Calculations on lanthanum dititanate (La2Ti2O7) (No. 4) with r²SCAN+U yield a shear modulus of 72 GPa and a Young's modulus of 185 GPa.